DFT results

La2MgAg4Zn3 (P-4m2) by DFT-r2SCAN → mean Bader basin volume (La) 24.2 Å³, mean Bader basin volume (Mg) 7.8 Å³, mean Bader basin volume (Ag) 25.7 Å³, mean Bader basin volume (Zn) 19.0 Å³
Mg₂Ir₅InSi₂ (P4/mbm, No. 127) by DFT-r2SCAN → mean Bader basin volume (Mg) 5.6 Å³, mean Bader basin volume (Ir) 22.6 Å³, mean Bader basin volume (In) 14.5 Å³, mean Bader basin volume (Si) 8.1 Å³
ordered RbBr₀.₄Cl₀.₆ (C2/m, No. 12) by r2SCAN+rVV10 → mean Bader basin volume (Rb) 29.3 Å³, mean Bader basin volume (Br) 49.4 Å³, mean Bader basin volume (Cl) 39.6 Å³
Sc₆MgSb₂ (P-62m, No. 189) by DFT-r2SCAN → mean Bader basin volume (Sc) 16.8 Å³, mean Bader basin volume (Mg) 32.8 Å³, mean Bader basin volume (Sb) 39.7 Å³
Ni2AuSi4 (R-3m) by DFT-r2SCAN → mean Bader basin volume (Ni) 12.9 Å³, mean Bader basin volume (Au) 21.5 Å³, mean Bader basin volume (Si) 12.7 Å³
LaRh₂Si₂ (P4/nmm, No. 129) by DFT-r2SCAN → mean Bader basin volume (La) 19.8 Å³, mean Bader basin volume (Rh) 20.0 Å³, mean Bader basin volume (Si) 14.0 Å³
Ni₂FeTe₆ (C2/m, No. 12) by r2SCAN+rVV10 → mean Bader basin volume (Ni) 12.6 Å³, mean Bader basin volume (Fe) 12.1 Å³, mean Bader basin volume (Te) 28.4 Å³
Ca₂PdP₃ (Fmmm, No. 69) by DFT-r2SCAN → mean Bader basin volume (Ca) 13.5 Å³, mean Bader basin volume (Pd) 22.9 Å³, mean Bader basin volume (P) 23.2 Å³